- Nb5WCo4 in P4/mmm, +1.5% strain applied along the [001] axis: r2SCAN cell length a 3.188 angstrom, unit-cell parameter c 14.46 angstrom, ρ_calc 9.989 g/cm³, average nearest-neighbor distance ⟨dNN⟩ 2.665 angstrom, min. W–1NN distance 2.758 angstrom, longest W bond length in the first coordination shell 3.188 angstrom
- α-boric oxide in P3121, -1.5% strain applied along the [0001] axis: PBEsol (remark: doubtful) mh* (harmonic average over directions) 3.464 m0
- NbW2Mo8 in C2/m, (001) plane strained biaxially by +1.2%: r2SCAN longest Nb bond length in the first coordination shell 2.794 angstrom, strain perpendicular to the (001) plane -1.075 %
- NaTaF6 (sodium hexafluorotantalate) in P42/mcm: HSE06 (remark: without LO-TO splitting) highest phonon wavenumber at q = 0 (without LO–TO splitting) 696 cm⁻¹